DFT results

Compound, Symmetry, Case, Functional, Result
PdRhBaSb2(100), "P4/nmm, no. 129", 9.4 Å film, HSE06, theoretical band gap 0.00 eV
Ta5Nb2Ni6, -, "(10-11) film, about 8 Å thick (on the ordered crystal's own axes)", PBEsol, DOS within ~0.2 eV of EF 1.094 states/eV per atom
MoInO4, Cmmm, -, PBEsol, formation energy -1.77 eV per atom
Sr2Ba2O3, "Cmm2, no. 35", -, r2SCAN, polycrystalline transverse sound velocity 1.704 km/s; θD^el 185.7 K